We ran DFT-PBEsol on InGaNAs (space group Pc) (2 + 2 superlattice) and found that its mean nearest-neighbor distance d$_{NN}$(Ga) is 1.986 Å and its mean nearest-neighbor distance d$_{NN}$(In) is 2.229 Å.